Simulation summary

Task: estimate the binary-encounter-Bethe (BEB) theory on Hartree-Fock orbitals with an ωB97M-V threshold result for gaseous IrH(PF3) (name: hydrido(trifluorophosphine)iridium) (remark: not checked against measurements; Hartree-Fock's electronic state may differ from DFT's).
Answer: total electron-impact ionization cross section at 10 eV 0.331 Å², total electron-impact ionization cross section at 12 eV 1.02 Å², total electron-impact ionization cross section at 15 eV 2.29 Å², total electron-impact ionization cross section at 20 eV 4.33 Å², total electron-impact ionization cross section at 30 eV 7.79 Å² and total electron-impact ionization cross section at 50 eV 10.9 Å²

Task: estimate the binary-encounter-Bethe (BEB) theory on Hartree-Fock orbitals with an ωB97M-V threshold result for gaseous WOCl4(PMe3) (name: tetrachlorooxo(trimethylphosphine)tungsten) (remark: not checked against measurements; Hartree-Fock's electronic state may differ from DFT's).
Answer: total electron-impact ionization cross section at 10 eV 0.0510 Å², total electron-impact ionization cross section at 12 eV 0.496 Å², total electron-impact ionization cross section at 15 eV 2.92 Å², total electron-impact ionization cross section at 20 eV 9.25 Å², total electron-impact ionization cross section at 30 eV 18.6 Å² and total electron-impact ionization cross section at 50 eV 26.6 Å²

Task: estimate the binary-encounter-Bethe (BEB) theory on Hartree-Fock orbitals with an ωB97M-V threshold result for gaseous ReO2Br (name: bromodioxorhenium) (remark: not checked against measurements; Hartree-Fock's electronic state may differ from DFT's).
Answer: total electron-impact ionization cross section at 10 eV 0.0103 Å², total electron-impact ionization cross section at 12 eV 0.234 Å², total electron-impact ionization cross section at 15 eV 0.970 Å², total electron-impact ionization cross section at 20 eV 3.13 Å², total electron-impact ionization cross section at 30 eV 6.33 Å² and total electron-impact ionization cross section at 50 eV 9.11 Å²

Q: What does binary-encounter-Bethe (BEB) theory on Hartree-Fock orbitals with an ωB97M-V threshold give for gaseous Al(SH) (name: (sulfanyl)aluminium) (remark: not checked against measurements)?
A: The total electron-impact ionization cross section at 10 eV is 0.482 Å², the total electron-impact ionization cross section at 12 eV is 1.43 Å², the total electron-impact ionization cross section at 15 eV is 2.89 Å², the total electron-impact ionization cross section at 20 eV is 4.99 Å², the total electron-impact ionization cross section at 30 eV is 7.09 Å² and the total electron-impact ionization cross section at 50 eV is 8.07 Å².

Task: estimate the binary-encounter-Bethe (BEB) theory on Hartree-Fock orbitals with an ωB97M-V threshold result for gaseous ReI2 (name: rhenium diiodide) (remark: not checked against measurements; Hartree-Fock's electronic state may differ from DFT's).
Answer: total electron-impact ionization cross section at 10 eV 0.317 Å², total electron-impact ionization cross section at 12 eV 1.81 Å², total electron-impact ionization cross section at 15 eV 4.73 Å², total electron-impact ionization cross section at 20 eV 8.73 Å², total electron-impact ionization cross section at 30 eV 13.0 Å² and total electron-impact ionization cross section at 50 eV 15.4 Å²

Q: What does binary-encounter-Bethe (BEB) theory on Hartree-Fock orbitals with an ωB97M-V threshold give for gaseous AsMe3 (name: trimethylarsine) (remark: not checked against measurements)?
A: The total electron-impact ionization cross section at 10 eV is 0.363 Å², the total electron-impact ionization cross section at 12 eV is 0.930 Å², the total electron-impact ionization cross section at 15 eV is 2.18 Å², the total electron-impact ionization cross section at 20 eV is 5.18 Å², the total electron-impact ionization cross section at 30 eV is 9.35 Å² and the total electron-impact ionization cross section at 50 eV is 12.5 Å².

Q: What does binary-encounter-Bethe (BEB) theory on Hartree-Fock orbitals with an ωB97M-V threshold give for gaseous VOCl (name: chlorooxovanadium) (remark: not checked against measurements; Hartree-Fock's electronic state may differ from DFT's)?
A: The total electron-impact ionization cross section at 10 eV is 0.0281 Å², the total electron-impact ionization cross section at 12 eV is 0.166 Å², the total electron-impact ionization cross section at 15 eV is 1.07 Å², the total electron-impact ionization cross section at 20 eV is 2.87 Å², the total electron-impact ionization cross section at 30 eV is 5.19 Å² and the total electron-impact ionization cross section at 50 eV is 7.16 Å².

Task: estimate the binary-encounter-Bethe (BEB) theory on Hartree-Fock orbitals with an ωB97M-V threshold result for gaseous VO2 (name: vanadium dioxide) (remark: not checked against measurements; its ionization threshold is unsure; Hartree-Fock's electronic state may differ from DFT's).
Answer: total electron-impact ionization cross section at 10 eV 0.0276 Å², total electron-impact ionization cross section at 12 eV 0.119 Å², total electron-impact ionization cross section at 15 eV 0.540 Å², total electron-impact ionization cross section at 20 eV 1.72 Å², total electron-impact ionization cross section at 30 eV 3.44 Å² and total electron-impact ionization cross section at 50 eV 5.10 Å²

Q: What does binary-encounter-Bethe (BEB) theory on Hartree-Fock orbitals with an ωB97M-V threshold give for gaseous WF (name: tungsten monofluoride) (remark: not checked against measurements; its ionization threshold is unsure; Hartree-Fock's electronic state may differ from DFT's)?
A: The total electron-impact ionization cross section at 10 eV is 0.336 Å², the total electron-impact ionization cross section at 12 eV is 1.07 Å², the total electron-impact ionization cross section at 15 eV is 2.03 Å², the total electron-impact ionization cross section at 20 eV is 3.43 Å², the total electron-impact ionization cross section at 30 eV is 5.18 Å² and the total electron-impact ionization cross section at 50 eV is 6.38 Å².

Q: What does binary-encounter-Bethe (BEB) theory on Hartree-Fock orbitals with an ωB97M-V threshold give for gaseous GeCl2(NH2) (name: amidodichlorogermanium) (remark: not checked against measurements)?
A: The total electron-impact ionization cross section at 10 eV is 0.126 Å², the total electron-impact ionization cross section at 12 eV is 0.352 Å², the total electron-impact ionization cross section at 15 eV is 1.60 Å², the total electron-impact ionization cross section at 20 eV is 4.37 Å², the total electron-impact ionization cross section at 30 eV is 8.14 Å² and the total electron-impact ionization cross section at 50 eV is 11.1 Å².

Q: What does binary-encounter-Bethe (BEB) theory on Hartree-Fock orbitals with an ωB97M-V threshold give for gaseous InI (name: indium monoiodide) (remark: not checked against measurements)?
A: The total electron-impact ionization cross section at 10 eV is 0.460 Å², the total electron-impact ionization cross section at 12 eV is 1.88 Å², the total electron-impact ionization cross section at 15 eV is 3.92 Å², the total electron-impact ionization cross section at 20 eV is 6.33 Å², the total electron-impact ionization cross section at 30 eV is 8.69 Å² and the total electron-impact ionization cross section at 50 eV is 10.0 Å².

Task: estimate the binary-encounter-Bethe (BEB) theory on Hartree-Fock orbitals with an ωB97M-V threshold result for gaseous SiH2(NMe2)2 (name: bis(dimethylamino)silane) (remark: not checked against measurements).
Answer: total electron-impact ionization cross section at 10 eV 0.355 Å², total electron-impact ionization cross section at 12 eV 0.964 Å², total electron-impact ionization cross section at 15 eV 2.40 Å², total electron-impact ionization cross section at 20 eV 6.41 Å², total electron-impact ionization cross section at 30 eV 12.7 Å² and total electron-impact ionization cross section at 50 eV 17.9 Å²

Task: estimate the binary-encounter-Bethe (BEB) theory on Hartree-Fock orbitals with an ωB97M-V threshold result for gaseous InO(OH) (name: hydroxooxoindium) (remark: not checked against measurements).
Answer: total electron-impact ionization cross section at 10 eV 0.134 Å², total electron-impact ionization cross section at 12 eV 0.603 Å², total electron-impact ionization cross section at 15 eV 1.44 Å², total electron-impact ionization cross section at 20 eV 2.90 Å², total electron-impact ionization cross section at 30 eV 4.89 Å² and total electron-impact ionization cross section at 50 eV 6.97 Å²

Q: What does binary-encounter-Bethe (BEB) theory on Hartree-Fock orbitals with an ωB97M-V threshold give for gaseous SiBrI (name: bromoiodosilylene) (remark: not checked against measurements)?
A: The total electron-impact ionization cross section at 10 eV is 0.177 Å², the total electron-impact ionization cross section at 12 eV is 1.20 Å², the total electron-impact ionization cross section at 15 eV is 3.57 Å², the total electron-impact ionization cross section at 20 eV is 6.90 Å², the total electron-impact ionization cross section at 30 eV is 10.6 Å² and the total electron-impact ionization cross section at 50 eV is 12.6 Å².

Task: estimate the binary-encounter-Bethe (BEB) theory on Hartree-Fock orbitals with an ωB97M-V threshold result for gaseous Mo(NtBu)2Br2 (name: dibromobis(tert-butylimido)molybdenum) (remark: not checked against measurements; Hartree-Fock's electronic state may differ from DFT's).
Answer: total electron-impact ionization cross section at 10 eV 0.392 Å², total electron-impact ionization cross section at 12 eV 1.49 Å², total electron-impact ionization cross section at 15 eV 4.81 Å², total electron-impact ionization cross section at 20 eV 12.8 Å², total electron-impact ionization cross section at 30 eV 24.2 Å² and total electron-impact ionization cross section at 50 eV 33.7 Å²

Task: estimate the binary-encounter-Bethe (BEB) theory on Hartree-Fock orbitals with an ωB97M-V threshold result for gaseous CoI (name: cobalt monoiodide) (remark: not checked against measurements; Hartree-Fock's electronic state may differ from DFT's).
Answer: total electron-impact ionization cross section at 10 eV 0.296 Å², total electron-impact ionization cross section at 12 eV 1.45 Å², total electron-impact ionization cross section at 15 eV 3.24 Å², total electron-impact ionization cross section at 20 eV 5.35 Å², total electron-impact ionization cross section at 30 eV 7.61 Å² and total electron-impact ionization cross section at 50 eV 8.80 Å²

Q: What does binary-encounter-Bethe (BEB) theory on Hartree-Fock orbitals with an ωB97M-V threshold give for gaseous AuMe(C2H4) (name: (ethylene)(methyl)gold) (remark: not checked against measurements; Hartree-Fock's electronic state may differ from DFT's)?
A: The total electron-impact ionization cross section at 10 eV is 0.253 Å², the total electron-impact ionization cross section at 12 eV is 0.733 Å², the total electron-impact ionization cross section at 15 eV is 2.23 Å², the total electron-impact ionization cross section at 20 eV is 5.28 Å², the total electron-impact ionization cross section at 30 eV is 9.66 Å² and the total electron-impact ionization cross section at 50 eV is 13.3 Å².

Q: What does binary-encounter-Bethe (BEB) theory on Hartree-Fock orbitals with an ωB97M-V threshold give for gaseous Co(OH)2 (name: dihydroxocobalt) (remark: not checked against measurements; Hartree-Fock's electronic state may differ from DFT's)?
A: The total electron-impact ionization cross section at 10 eV is 0.00443 Å², the total electron-impact ionization cross section at 12 eV is 0.0797 Å², the total electron-impact ionization cross section at 15 eV is 0.596 Å², the total electron-impact ionization cross section at 20 eV is 1.77 Å², the total electron-impact ionization cross section at 30 eV is 3.72 Å² and the total electron-impact ionization cross section at 50 eV is 5.65 Å².

Q: What does binary-encounter-Bethe (BEB) theory on Hartree-Fock orbitals with an ωB97M-V threshold give for gaseous ReBr3 (name: rhenium tribromide) (remark: not checked against measurements; Hartree-Fock's electronic state may differ from DFT's)?
A: The total electron-impact ionization cross section at 10 eV is 0.124 Å², the total electron-impact ionization cross section at 12 eV is 0.557 Å², the total electron-impact ionization cross section at 15 eV is 2.90 Å², the total electron-impact ionization cross section at 20 eV is 7.09 Å², the total electron-impact ionization cross section at 30 eV is 12.0 Å² and the total electron-impact ionization cross section at 50 eV is 15.5 Å².

Task: estimate the binary-encounter-Bethe (BEB) theory on Hartree-Fock orbitals with an ωB97M-V threshold result for gaseous CrOF (name: fluorooxochromium) (remark: not checked against measurements; its ionization threshold is unsure; Hartree-Fock's electronic state may differ from DFT's).
Answer: total electron-impact ionization cross section at 10 eV 0.0144 Å², total electron-impact ionization cross section at 12 eV 0.0937 Å², total electron-impact ionization cross section at 15 eV 0.261 Å², total electron-impact ionization cross section at 20 eV 1.08 Å², total electron-impact ionization cross section at 30 eV 2.63 Å² and total electron-impact ionization cross section at 50 eV 4.21 Å²

Q: What does binary-encounter-Bethe (BEB) theory on Hartree-Fock orbitals with an ωB97M-V threshold give for gaseous GeMe3(CH2tBu) (name: trimethyl(neopentyl)germane) (remark: not checked against measurements)?
A: The total electron-impact ionization cross section at 10 eV is 0.0831 Å², the total electron-impact ionization cross section at 12 eV is 0.633 Å², the total electron-impact ionization cross section at 15 eV is 2.60 Å², the total electron-impact ionization cross section at 20 eV is 8.45 Å², the total electron-impact ionization cross section at 30 eV is 17.0 Å² and the total electron-impact ionization cross section at 50 eV is 24.0 Å².

Q: What does binary-encounter-Bethe (BEB) theory on Hartree-Fock orbitals with an ωB97M-V threshold give for gaseous MoBr2(CO) (name: dibromo(carbonyl)molybdenum) (remark: not checked against measurements; Hartree-Fock's electronic state may differ from DFT's)?
A: The total electron-impact ionization cross section at 10 eV is 0.273 Å², the total electron-impact ionization cross section at 12 eV is 1.05 Å², the total electron-impact ionization cross section at 15 eV is 3.46 Å², the total electron-impact ionization cross section at 20 eV is 6.96 Å², the total electron-impact ionization cross section at 30 eV is 11.4 Å² and the total electron-impact ionization cross section at 50 eV is 14.6 Å².

Task: estimate the binary-encounter-Bethe (BEB) theory on Hartree-Fock orbitals with an ωB97M-V threshold result for gaseous SiH2(PH3) (name: dihydrido(phosphine)silicon) (remark: not checked against measurements).
Answer: total electron-impact ionization cross section at 10 eV 0.737 Å², total electron-impact ionization cross section at 12 eV 1.46 Å², total electron-impact ionization cross section at 15 eV 2.97 Å², total electron-impact ionization cross section at 20 eV 5.24 Å², total electron-impact ionization cross section at 30 eV 8.07 Å² and total electron-impact ionization cross section at 50 eV 9.62 Å²

Q: What does binary-encounter-Bethe (BEB) theory on Hartree-Fock orbitals with an ωB97M-V threshold give for gaseous RhO2 (name: rhodium dioxide) (remark: not checked against measurements; its ionization threshold is unsure; Hartree-Fock's electronic state may differ from DFT's)?
A: The total electron-impact ionization cross section at 10 eV is 0.00140 Å², the total electron-impact ionization cross section at 12 eV is 0.103 Å², the total electron-impact ionization cross section at 15 eV is 0.540 Å², the total electron-impact ionization cross section at 20 eV is 1.78 Å², the total electron-impact ionization cross section at 30 eV is 3.88 Å² and the total electron-impact ionization cross section at 50 eV is 5.90 Å².